First-principles data

Formula  Symmetry  Case  Theory  Remark  Total effective barrier to diffusion via V_Ru in the a direction at 300 °C, formation and migration included [eV]  Total effective barrier to diffusion via V_Si in the a direction at 300 °C, formation and migration included [eV]
Ru2Si  Pnma  0.2 at% Si above stoichiometry  r2SCAN + dilute-defect thermodynamics  this method missed its lab check on diffusion in compounds  2.88  5.82